crystal & space group & functional & remark & energy of mixing ΔE_mix (reference states: AgBr and CsBr, both in space group Fm3̄m) [meV/atom] \\
\hline
CsAg₃Br₄ & Pm3̄m, no. 221 & PET-OMAD-S (machine-learned potential) & doubtful: the cell and its end members may not have kept one structure & 269.2 \\